Computed values

Hg3AsS4Cl (space group R3m); r2SCAN+rVV10; density 5.90 g/cm³; energy above competing phases 52 meV/atom; cohesive energy 2.40 eV/atom
Os3Ga2Ge3 (space group P-1); r²SCAN; density 12.59 g/cm³; energy above competing phases 53 meV/atom; cohesive energy 5.29 eV/atom
trigonal Ta4WGe3B (space group P-31m, trigonal); GGA-PBE; density 13.81 g/cm³; energy above competing phases 38 meV/atom; cohesive energy 6.84 eV/atom; states at Fermi level 0.44 per eV per atom
cubic Sc-Pt compound ScPt3 (space group Pm-3n, cubic); GGA-PBE; density 15.36 g/cm³; energy above competing phases 364 meV/atom; cohesive energy 5.86 eV/atom; states at Fermi level 1.17 per eV per atom